Relaxed structures from a DFT study of Sb on Si's site next to interstitial N in Si (Fd-3m)

They can include metastable forms and reference structures, such as a clean host or a free molecule. Learned potentials proposed many of the starting structures, and made any amorphous part.

A periodic cell (NSbSi255, charge +2), relaxed in DD-r2SCAN (8.5% exact exchange):
257
Lattice="-10.8755 10.8755 10.8755 10.8755 -10.8755 10.8755 10.8755 10.8755 -10.8755" pbc="T T T"
Si 9.524 9.52 -9.51
Si 10.877 8.155 -8.154
Si 9.477 12.211 -6.793
Si 5.435 5.44 -5.434
Si 10.869 5.435 -5.437
Si 8.156 8.153 -5.438
Si 10.868 10.875 -5.443
Si 8.113 13.568 -5.441
Si 4.078 4.085 -4.071
Si 9.501 4.082 -4.078
Si 6.797 6.796 -4.078
Si 12.241 6.794 -4.093
Si 9.516 9.513 -4.082
Si 6.774 12.214 -4.075
Si 4.076 14.946 -4.075
Si 5.429 2.735 -2.699
Si 10.858 2.724 -2.718
Si 2.715 5.439 -2.713
Si 8.148 5.442 -2.709
Si 13.595 5.436 -2.73
Si 5.44 8.152 -2.718
Si 10.893 8.159 -2.738
Si 2.722 10.862 -2.715
Si 8.157 10.873 -2.724
Si 5.43 13.585 -2.715
Si 2.727 16.308 -2.712
Si 9.505 1.358 -1.36
Si 12.242 4.07 -1.375
Si 17.662 4.071 -1.37
Si 4.078 6.799 -1.358
Si 9.549 6.79 -1.386
Si 14.951 6.795 -1.372
Si 6.804 9.51 -1.365
Si 4.075 12.225 -1.355
Si 9.515 12.23 -1.362
Si 1.371 14.947 -1.353
Si 4.07 1.421 -1.298
Si 1.355 4.089 -1.346
Si 6.787 4.089 -1.337
Si 6.778 14.947 -1.35
Si 0.006 0.006 0.002
Si 5.429 0.02 0.016
Si 10.858 0.001 0.006
Si 8.154 2.725 0.006
Si 13.59 2.697 -0.022
Si 19.014 2.708 -0.01
Si 10.895 5.435 -0.011
Si 16.301 5.429 -0.013
Si 5.431 5.465 0.031
Si 2.706 8.143 -0.005
Si 8.218 8.174 -0.041
Si 5.446 10.869 -0.002
Si 2.722 13.585 0.005
Si 0.024 16.304 0.02
Si 5.429 16.317 0.003
Si 2.716 2.81 0.091
Si 9.549 4.064 1.345
Si 14.951 4.062 1.343
Si 1.255 6.825 1.295
Si 6.906 6.781 1.302
Si 12.252 6.792 1.35
Si 4.068 9.508 1.348
Si 9.567 9.521 1.337
Si 4.078 -1.353 1.367
Si 9.501 -1.36 1.363
Si 12.242 1.344 1.352
Si 17.663 1.349 1.352
Si 1.356 1.372 1.371
Si 6.787 1.382 1.371
Si 1.348 12.229 1.354
Si 6.806 12.235 1.353
Si -1.359 14.95 1.359
Si 4.072 14.959 1.356
Si 1.369 17.675 1.371
Si 4.061 4.231 1.512
Si 5.636 8.269 2.604
Si 5.435 -2.716 2.722
Si 10.869 -2.718 2.717
Si 2.715 0.005 2.721
Si 8.149 0.01 2.723
Si 13.595 -0.012 2.717
Si 19.011 -0.019 2.714
Si -0.061 2.682 2.708
Si 5.431 2.749 2.747
Si 10.895 2.708 2.716
Si 16.301 2.706 2.711
Si 8.216 5.432 2.714
Si 13.601 5.43 2.711
Si -0.107 8.168 2.663
Si 10.907 8.161 2.711
Si 2.715 10.866 2.709
Si 8.245 10.922 2.678
Si -0.007 13.587 2.721
Si 5.448 13.609 2.698
Si -2.717 16.308 2.721
Si 2.719 16.31 2.726
Si 2.453 5.546 2.827
N 3.004 6.748 4.03
Si 1.231 9.568 3.995
Si 4.067 12.26 4.039
Si 1.356 -1.356 4.077
Si 6.797 -1.359 4.077
Si 12.241 -1.374 4.076
Si 17.663 -1.374 4.08
Si 9.549 1.333 4.071
Si 14.952 1.347 4.076
Si 4.078 1.361 4.08
Si 1.255 4.014 4.106
Si 6.906 4.021 4.063
Si 12.252 4.068 4.074
Si 17.65 4.069 4.075
Si -1.405 6.791 4.073
Si 4.698 6.796 4.076
Si 9.566 6.792 4.074
Si 6.947 9.561 4.053
Si -1.397 12.25 4.07
Si 1.35 14.952 4.075
Si -1.36 17.671 4.078
Si 2.306 7.88 5.162
Si 5.549 10.959 5.304
Si 10.877 -5.435 5.436
Si 2.718 -2.718 5.427
Si 8.156 -2.72 5.434
Si 13.594 -2.73 5.439
Si 5.44 0 5.434
Si 10.892 -0.019 5.441
Si 16.301 -0.018 5.437
Si 2.707 2.714 5.425
Si 13.6 2.708 5.439
Si -0.107 5.382 5.45
Si 10.907 5.43 5.442
Si 16.301 5.433 5.438
Si -2.752 8.154 5.436
Si 8.23 8.16 5.442
Si -5.448 10.884 5.447
Si -0.061 10.889 5.439
Si -2.741 13.604 5.443
Si 2.716 13.596 5.432
Si 5.436 16.313 5.426
Si 8.218 2.677 5.455
Si 5.636 5.324 5.55
Sb 4.049 9.33 6.611
Si 9.524 -6.791 6.802
Si 6.787 -4.077 6.783
Si 12.232 -4.08 6.801
Si 4.073 -1.357 6.783
Si 9.516 -1.363 6.795
Si 14.949 -1.373 6.8
Si 12.248 1.344 6.797
Si 1.35 1.36 6.795
Si 6.804 1.353 6.792
Si -1.433 4.04 6.818
Si 4.068 4.067 6.789
Si 9.567 4.055 6.802
Si 1.23 6.713 6.849
Si -4.101 6.797 6.802
Si 6.947 6.772 6.843
Si 12.253 6.797 6.803
Si -6.802 9.541 6.822
Si -1.4 9.515 6.796
Si 9.563 9.526 6.808
Si -4.095 12.246 6.809
Si 1.323 12.247 6.767
Si 6.826 12.246 6.801
Si 4.077 14.954 6.785
Si 8.135 -5.443 8.137
Si 5.425 -2.72 8.139
Si 2.722 0.004 8.143
Si 2.715 5.428 8.148
Si 8.175 10.868 8.15
Si 5.431 13.589 8.138
Si 10.881 -8.155 8.163
Si 10.868 -2.724 8.156
Si 8.156 -0.006 8.155
Si -0.014 2.716 8.15
Si 5.446 2.717 8.15
Si 10.903 2.698 8.166
Si -2.755 5.434 8.167
Si 8.245 5.396 8.204
Si 5.549 8.023 8.24
Si -5.448 8.166 8.165
Si -0.061 8.158 8.17
Si 10.905 8.157 8.168
Si -8.151 10.915 8.196
Si -2.74 10.882 8.163
Si 2.618 10.894 8.176
Si 9.519 -9.514 9.518
Si 9.477 -4.074 9.492
Si 1.373 -1.359 9.5
Si 6.773 -1.356 9.496
Si 12.226 -1.362 9.517
Si 4.075 1.363 9.506
Si 9.515 1.357 9.511
Si 1.348 4.072 9.51
Si 6.806 4.071 9.516
Si -6.8 6.801 9.521
Si -1.397 6.788 9.531
Si 4.067 6.757 9.541
Si 9.561 6.799 9.543
Si -9.503 9.526 9.529
Si -4.095 9.527 9.527
Si 1.323 9.485 9.529
Si 6.826 9.519 9.528
Si 4.089 12.207 9.489
Si 10.815 -5.449 10.838
Si 8.113 -2.723 10.849
Si 2.725 -2.718 10.865
Si 0.028 0.009 10.855
Si 5.43 0.004 10.866
Si 10.862 -0.006 10.873
Si -2.717 2.721 10.868
Si 2.722 2.724 10.867
Si 8.159 2.711 10.878
Si -0.007 5.44 10.869
Si 5.448 5.417 10.89
Si 2.716 8.15 10.878
Si 8.177 8.146 10.885
Si -8.152 8.16 10.885
Si -2.741 8.162 10.885
Si 5.431 10.856 10.87
Si 9.485 -6.804 12.228
Si 6.774 -4.082 12.226
Si 4.076 -1.356 12.227
Si 9.442 -1.338 12.196
Si 1.371 1.366 12.229
Si 6.777 1.369 12.229
Si -1.359 4.078 12.232
Si 4.072 4.074 12.24
Si -4.088 6.796 12.241
Si 1.35 6.794 12.233
Si 6.802 6.793 12.237
Si 4.078 9.504 12.236
Si 8.124 -5.447 13.585
Si 5.426 -2.718 13.59
Si 2.726 0.006 13.59
Si 8.12 0.01 13.591
Si 0.024 2.738 13.586
Si 5.429 2.722 13.598
Si -2.717 5.44 13.59
Si 2.719 5.444 13.592
Si 5.436 8.145 13.594
Si 4.075 -4.077 14.955
Si 1.378 -1.354 14.954
Si 6.774 -1.355 14.954
Si -1.315 1.385 14.956
Si 4.076 1.364 14.958
Si -4.073 4.08 14.95
Si 1.369 4.089 14.956
Si 6.787 4.085 14.953
Si -6.798 6.798 14.95
Si -1.36 6.796 14.953
Si 4.077 6.793 14.955
Si 2.728 -2.707 16.325
Si 0.03 0.011 16.314
Si -2.699 2.728 16.303
Si 2.724 2.728 16.317
Si 1.373 1.372 17.683

A periodic cell (NSbSi255, charge +1, net moment 1 μB), relaxed in DD-r2SCAN (8.5% exact exchange):
257
Lattice="-10.8755 10.8755 10.8755 10.8755 -10.8755 10.8755 10.8755 10.8755 -10.8755" pbc="T T T"
Si 9.519 9.519 -9.514
Si 10.875 8.155 -8.155
Si 9.479 12.212 -6.795
Si 5.436 5.44 -5.433
Si 10.869 5.435 -5.437
Si 8.156 8.153 -5.437
Si 10.87 10.877 -5.443
Si 8.112 13.566 -5.441
Si 4.078 4.085 -4.07
Si 9.499 4.084 -4.076
Si 6.797 6.797 -4.075
Si 12.244 6.795 -4.096
Si 4.073 9.5 -4.074
Si 9.518 9.514 -4.082
Si 6.773 12.212 -4.075
Si 4.076 14.946 -4.075
Si 5.43 2.734 -2.699
Si 10.858 2.725 -2.72
Si 2.714 5.439 -2.711
Si 8.148 5.443 -2.706
Si 13.594 5.434 -2.731
Si 5.438 8.151 -2.714
Si 10.896 8.159 -2.741
Si 2.723 10.861 -2.712
Si 8.156 10.871 -2.723
Si 5.43 13.584 -2.714
Si 2.725 16.309 -2.713
Si 9.506 1.36 -1.359
Si 20.39 1.358 -1.36
Si 12.241 4.071 -1.372
Si 17.661 4.07 -1.371
Si 4.077 6.796 -1.352
Si 9.553 6.793 -1.388
Si 14.951 6.795 -1.372
Si 1.355 9.51 -1.353
Si 6.806 9.508 -1.361
Si 4.08 12.222 -1.352
Si 9.516 12.23 -1.362
Si 1.371 14.945 -1.352
Si 6.779 14.949 -1.35
Si 4.068 1.419 -1.299
Si 1.354 4.086 -1.346
Si 6.784 4.09 -1.334
Si 0.003 0.006 0.001
Si 5.43 0.02 0.015
Si 10.858 -0.001 0.006
Si 8.155 2.725 0.006
Si 13.592 2.705 -0.013
Si 19.014 2.708 -0.011
Si 10.893 5.434 -0.01
Si 16.301 5.429 -0.013
Si 5.428 5.459 0.035
Si 2.708 8.142 0.007
Si 8.219 8.165 -0.041
Si 5.446 10.863 0.004
Si 2.722 13.582 0.006
Si 0.029 16.305 0.025
Si 5.428 16.316 0.004
Si 2.719 2.809 0.09
Si 14.949 4.069 1.35
Si 1.258 6.815 1.305
Si 6.893 6.788 1.302
Si 9.563 9.52 1.336
Si 4.078 -1.351 1.366
Si 9.499 -1.357 1.366
Si 12.241 1.346 1.352
Si 17.661 1.347 1.351
Si 1.354 1.372 1.367
Si 6.784 1.385 1.371
Si 9.543 4.069 1.35
Si 12.249 6.794 1.351
Si 4.083 9.495 1.362
Si 1.352 12.223 1.357
Si 6.81 12.233 1.355
Si -1.357 14.949 1.36
Si 4.072 14.956 1.357
Si 1.373 17.674 1.375
Si 4.045 4.23 1.511
Si 5.642 8.246 2.616
Si 5.436 -2.715 2.721
Si 10.869 -2.718 2.716
Si 2.714 0.008 2.72
Si 8.148 0.012 2.724
Si 13.594 -0.012 2.716
Si 19.012 -0.018 2.715
Si -0.058 2.684 2.708
Si 10.893 2.709 2.715
Si 16.301 2.706 2.71
Si 5.428 2.754 2.741
Si 8.202 5.432 2.713
Si 13.6 5.435 2.716
Si -0.108 8.168 2.657
Si 10.901 8.159 2.712
Si 2.716 10.857 2.71
Si 8.255 10.93 2.682
Si -0.005 13.585 2.722
Si 5.446 13.603 2.699
Si -2.717 16.309 2.719
Si 2.722 16.309 2.729
Si 2.48 5.549 2.831
N 3.007 6.742 4.024
Si 1.225 9.562 3.995
Si 6.944 9.562 4.028
Si 4.067 12.253 4.042
Si 1.355 -1.355 4.074
Si 6.796 -1.356 4.078
Si 12.244 -1.377 4.076
Si 17.663 -1.373 4.079
Si 9.553 1.331 4.075
Si 14.951 1.347 4.076
Si 4.077 1.367 4.078
Si 1.258 4.023 4.097
Si 6.893 4.02 4.07
Si 12.249 4.07 4.075
Si 17.65 4.068 4.074
Si -1.402 6.791 4.072
Si 9.554 6.792 4.073
Si -1.393 12.248 4.074
Si 1.351 14.949 4.078
Si -1.361 17.671 4.077
Si 4.696 7.001 4.282
Si 2.299 7.864 5.146
Si 5.542 10.937 5.3
Si 10.875 -5.437 5.437
Si 2.719 -2.717 5.424
Si 8.156 -2.719 5.434
Si 13.595 -2.733 5.44
Si 5.438 0.005 5.433
Si 10.896 -0.023 5.44
Si 16.299 -0.019 5.438
Si 2.708 2.725 5.423
Si 8.219 2.678 5.446
Si 13.599 2.708 5.439
Si -0.108 5.375 5.45
Si 10.901 5.431 5.44
Si 16.302 5.433 5.438
Si -2.749 8.154 5.436
Si 8.212 8.157 5.439
Si -5.448 10.883 5.447
Si -0.055 10.888 5.443
Si -2.74 13.604 5.443
Si 2.715 13.591 5.433
Si 5.437 16.311 5.427
Si 5.642 5.335 5.528
Sb 4.023 9.302 6.583
Si 9.519 -6.795 6.8
Si 6.787 -4.078 6.784
Si 12.23 -4.082 6.801
Si 4.073 -1.355 6.781
Si 9.517 -1.364 6.796
Si 12.25 1.342 6.799
Si 1.355 1.365 6.791
Si 6.806 1.357 6.789
Si -1.435 4.038 6.818
Si 4.083 4.081 6.777
Si 9.563 4.054 6.801
Si 1.224 6.714 6.843
Si 6.944 6.746 6.844
Si -4.1 6.798 6.802
Si 12.25 6.796 6.802
Si -6.803 9.54 6.822
Si -1.398 9.516 6.797
Si 9.552 9.52 6.801
Si -4.095 12.245 6.808
Si 1.328 12.245 6.778
Si 6.813 12.234 6.796
Si 4.077 14.951 6.786
Si 8.136 -5.442 8.138
Si 5.423 -2.719 8.137
Si 2.723 0.007 8.142
Si -0.013 2.715 8.15
Si 5.446 2.723 8.144
Si 2.716 5.429 8.138
Si 8.17 10.865 8.146
Si 5.43 13.585 8.139
Si 10.879 -8.156 8.162
Si 10.87 -2.724 8.159
Si 8.156 -0.004 8.153
Si 10.902 2.699 8.164
Si -2.753 5.435 8.168
Si 8.255 5.401 8.211
Si 5.542 8.019 8.219
Si -5.448 8.166 8.164
Si -0.055 8.161 8.17
Si 10.901 8.158 8.167
Si -8.15 10.914 8.196
Si -2.739 10.882 8.164
Si 2.636 10.9 8.182
Si 9.479 -4.076 9.493
Si 1.374 -1.358 9.498
Si 6.773 -1.356 9.494
Si 4.08 1.367 9.503
Si 9.515 1.356 9.511
Si 1.352 4.075 9.505
Si 6.81 4.073 9.514
Si -6.801 6.801 9.521
Si -1.393 6.793 9.529
Si 4.067 6.76 9.535
Si 9.567 6.797 9.549
Si -9.505 9.526 9.527
Si -4.095 9.527 9.527
Si 1.328 9.497 9.526
Si 6.814 9.514 9.516
Si 4.082 12.218 9.5
Si 10.817 -5.449 10.841
Si 8.112 -2.722 10.847
Si 2.724 -2.718 10.865
Si 0.026 0.007 10.856
Si 5.43 0.005 10.865
Si 10.862 -0.007 10.872
Si -2.717 2.72 10.869
Si 2.722 2.724 10.864
Si 8.158 2.712 10.877
Si -0.005 5.44 10.866
Si 5.446 5.417 10.885
Si 8.171 8.147 10.879
Si -8.153 8.161 10.885
Si -2.74 8.162 10.885
Si 2.715 8.152 10.872
Si 5.43 10.858 10.867
Si 9.485 -6.805 12.227
Si 6.775 -4.083 12.225
Si 4.076 -1.356 12.227
Si 9.441 -1.339 12.194
Si 1.371 1.366 12.227
Si 6.779 1.368 12.23
Si -1.357 4.079 12.23
Si 4.072 4.075 12.237
Si -4.088 6.796 12.241
Si 1.351 6.796 12.231
Si 6.801 6.792 12.233
Si 4.077 9.504 12.233
Si 8.126 -5.447 13.585
Si 5.426 -2.718 13.59
Si 2.725 0.006 13.59
Si 8.122 0.011 13.592
Si 0.029 2.744 13.586
Si 5.428 2.723 13.597
Si -2.717 5.438 13.59
Si 2.722 5.447 13.59
Si 5.437 8.146 13.592
Si -4.075 4.076 14.949
Si 4.074 -4.074 14.958
Si 1.374 -1.355 14.953
Si 6.775 -1.355 14.955
Si -1.308 1.392 14.954
Si 4.075 1.364 14.958
Si 1.373 4.094 14.955
Si 6.787 4.084 14.953
Si -6.795 6.798 14.951
Si -1.361 6.796 14.952
Si 4.08 6.794 14.954
Si 2.726 -2.706 16.326
Si 0.026 0.01 16.315
Si -2.705 2.722 16.304
Si 2.723 2.728 16.318
Si 1.371 1.37 17.683

A periodic cell (NSbSi255), relaxed in DD-r2SCAN (8.5% exact exchange):
257
Lattice="-10.8755 10.8755 10.8755 10.8755 -10.8755 10.8755 10.8755 10.8755 -10.8755" pbc="T T T"
Si 12.232 9.503 -6.809
Si 9.51 12.23 -6.8
Si 13.59 8.132 -5.46
Si 10.871 10.861 -5.454
Si 5.481 5.432 -5.372
Si 8.159 8.15 -5.432
Si 5.441 10.871 -5.436
Si 8.152 13.595 -5.442
Si 4.082 4.073 -4.051
Si 12.233 6.792 -4.081
Si 9.518 9.513 -4.079
Si 6.8 12.233 -4.079
Si 4.085 14.954 -4.075
Si 6.827 6.801 -4.037
Si 4.089 9.559 -4.022
Si 5.441 2.714 -2.701
Si 2.718 5.437 -2.702
Si 8.176 5.438 -2.693
Si 13.594 5.435 -2.72
Si 5.445 8.162 -2.7
Si 10.877 8.154 -2.718
Si 2.717 10.904 -2.687
Si 8.158 10.873 -2.718
Si 5.445 13.596 -2.715
Si 2.721 16.313 -2.72
Si 1.353 4.077 -1.35
Si 12.233 4.076 -1.364
Si 4.079 6.802 -1.35
Si 14.95 6.795 -1.358
Si 1.36 14.957 -1.359
Si 4.074 1.356 -1.35
Si 20.386 1.352 -1.349
Si 6.8 4.082 -1.35
Si 17.654 4.071 -1.34
Si 9.532 6.798 -1.344
Si 1.36 9.523 -1.347
Si 6.804 9.52 -1.349
Si 4.084 12.253 -1.34
Si 1.357 20.375 -1.344
Si 5.433 -0.001 0.003
Si 2.713 2.719 0.005
Si 8.157 2.723 0.003
Si 13.593 2.715 -0.005
Si 19.027 2.713 0.007
Si -0.005 5.437 0.007
Si 5.437 5.442 0.005
Si 10.889 5.438 0.008
Si 16.303 5.438 0.008
Si 2.718 8.16 0.007
Si 8.164 8.159 0.006
Si -0.001 10.877 0.006
Si 5.442 10.88 0.007
Si 2.717 13.603 0.008
Si 2.718 19.017 0.008
Si -0.004 21.743 0.006
Si 9.345 -1.189 1.276
Si 1.354 1.356 1.361
Si 6.747 1.408 1.357
Si 12.232 1.357 1.355
Si 17.67 1.351 1.362
Si -1.364 4.076 1.363
Si 4.052 4.104 1.359
Si 9.521 4.08 1.359
Si 14.95 4.075 1.359
Si 1.342 6.813 1.362
Si 6.8 6.801 1.361
Si 12.247 6.799 1.363
Si 4.079 9.52 1.363
Si 9.522 9.522 1.358
Si 1.358 12.238 1.363
Si 6.805 12.237 1.362
Si 4.081 14.957 1.359
Si 1.357 17.66 1.363
Si 2.715 -0.006 2.715
Si 13.615 0.013 2.713
Si 19.026 -0.01 2.722
Si 8.078 0.078 2.735
Si -0.005 2.715 2.719
Si 10.883 2.722 2.714
Si 16.318 2.723 2.716
Si 5.402 2.753 2.716
Si -2.72 5.441 2.72
Si 8.161 5.44 2.715
Si 13.607 5.44 2.72
Si 2.699 5.457 2.72
Si -0.018 8.173 2.719
Si 5.44 8.161 2.719
Si 10.883 8.161 2.711
Si 2.715 10.875 2.72
Si 8.165 10.88 2.722
Si -0.005 13.593 2.721
Si 5.433 13.588 2.716
Si 2.716 16.299 2.72
Si -0.005 19.024 2.711
Si 9.453 -4.139 4.138
Si 6.785 -1.363 4.072
Si 17.669 -1.378 4.078
Si 12.294 -1.298 4.138
Si 4.073 1.359 4.069
Si 9.519 1.37 4.072
Si 14.968 1.367 4.08
Si 1.353 4.079 4.075
Si 6.797 4.083 4.069
Si 12.252 4.077 4.069
Si -1.363 6.803 4.078
Si 4.076 6.802 4.075
Si 9.528 6.799 4.066
Si 1.352 9.519 4.078
Si 6.801 9.521 4.076
Si -1.371 12.239 4.078
Si 4.075 12.234 4.076
Si 1.356 14.945 4.084
Si 6.788 14.939 4.08
Si -1.363 17.67 4.075
Si 4.078 17.654 4.069
Si 15.017 -4.012 4.244
Si 5.431 -0.008 5.426
Si 2.716 2.715 5.427
Si 8.163 2.725 5.426
Si 13.602 2.72 5.439
Si -5.429 5.439 5.444
Si -0.004 5.44 5.434
Si 5.44 5.44 5.427
Si 10.899 5.441 5.415
Si -2.722 8.163 5.438
Si 2.715 8.159 5.434
Si 8.17 8.16 5.421
Si -0.008 10.877 5.438
Si 5.436 10.879 5.434
Si -2.738 13.603 5.425
Si 2.716 13.585 5.444
Si -0.004 16.314 5.433
Si 5.436 16.305 5.439
Si 10.827 -5.449 5.527
Si 8.139 -2.714 5.451
Si 13.604 -2.672 5.527
Si 10.869 0.016 5.451
Si 6.784 -4.083 6.807
Si 12.227 -4.071 6.83
Si 4.076 -1.393 6.762
Si 9.519 -1.364 6.801
Si 1.357 1.339 6.768
Si 6.808 1.347 6.77
Si 12.238 1.371 6.807
Si -1.366 4.08 6.789
Si 4.084 4.071 6.779
Si 9.549 4.079 6.762
Si -4.069 6.799 6.805
Si 1.365 6.791 6.793
Si 6.816 6.798 6.768
Si 12.239 6.798 6.795
Si -1.359 9.514 6.8
Si 4.075 9.521 6.789
Si 9.518 9.513 6.797
Si -4.085 12.241 6.794
Si 1.356 12.225 6.805
Si 6.798 12.231 6.797
Si 4.076 14.946 6.8
Si -1.371 14.962 6.784
Si 9.472 -6.809 6.853
Si 2.713 -0.049 8.1
Si -0.008 2.694 8.115
Si 5.454 2.702 8.119
Si 2.729 5.427 8.143
Si 8.205 5.442 8.1
Si -5.452 8.161 8.138
Si 5.461 8.163 8.115
Si -2.723 10.879 8.149
Si -0.006 13.608 8.138
Si 10.869 -8.165 8.176
Si 8.127 -5.437 8.189
Si 5.429 -2.721 8.157
Si 10.869 -2.713 8.178
Si 8.157 -0.002 8.151
Si 10.877 2.726 8.157
Si -2.702 5.445 8.173
Si 0.006 8.149 8.155
Si 10.877 8.154 8.158
Si -8.158 10.854 8.183
Si 2.71 10.858 8.173
Si 8.158 10.872 8.157
Si 5.435 13.586 8.16
Si 4.105 1.275 9.421
Si 6.881 4.051 9.421
Si 9.508 -4.08 9.529
Si 1.361 -1.361 9.512
Si 6.803 -1.367 9.512
Si -1.355 1.359 9.51
Si 9.523 1.352 9.512
Si 1.364 4.022 9.461
Si -4.067 4.079 9.52
Si -6.796 6.798 9.512
Si -1.325 6.797 9.541
Si 4.133 6.792 9.461
Si 9.516 6.794 9.512
Si -4.1 9.518 9.493
Si 1.359 9.48 9.541
Si 6.797 9.51 9.51
Si 4.076 12.222 9.52
Si -1.363 12.255 9.493
Si 2.74 2.6 10.74
Si 5.555 5.415 10.74
Si -2.745 8.165 10.848
Si -0.009 10.9 10.848
Si 2.721 -2.717 10.874
Si 8.154 -2.719 10.881
Si 0.006 0.007 10.875
Si 5.443 -0.009 10.863
Si -2.707 2.718 10.88
Si 8.165 2.712 10.863
Si -5.435 5.438 10.871
Si 0.036 5.38 10.858
Si 10.873 5.435 10.874
Si 2.775 8.119 10.858
Si 8.149 8.149 10.875
Si 5.437 10.862 10.88
Si 4.135 4.02 11.928
Si 1.751 6.404 12.082
Si 6.793 -4.078 12.239
Si 4.082 -1.359 12.231
Si 9.496 -1.341 12.237
Si 1.385 1.364 12.221
Si 6.761 1.395 12.226
Si -1.34 4.073 12.242
Si 9.514 4.073 12.231
Si -4.077 6.799 12.231
Si 6.791 6.77 12.221
Si -6.8 9.51 12.234
Si 4.083 9.495 12.242
Si 9.509 9.509 12.234
N 2.984 5.171 12.45
Sb 0.025 8.13 13.408
Si 5.438 -2.715 13.597
Si 2.722 0 13.59
Si 8.13 0.026 13.587
Si 0.029 2.725 13.6
Si 5.368 2.787 13.553
Si -2.733 5.416 13.588
Si 8.155 5.433 13.59
Si -5.442 8.148 13.59
Si 5.43 8.127 13.6
Si 2.525 5.63 14.058
Si 4.066 1.382 14.939
Si 6.773 4.089 14.939
Si 6.797 -6.795 14.951
Si 4.086 -4.076 14.96
Si 1.361 -1.357 14.95
Si 6.792 -1.349 14.954
Si -1.342 1.362 14.953
Si 1.292 4.014 15.12
Si 2.717 -2.716 16.308
Si 0.005 -0.003 16.319
Si 5.428 0.018 16.301
Si -2.716 2.715 16.315
Si 2.724 2.675 16.379
Si 4.069 -1.349 17.66
Si 1.355 1.328 17.714
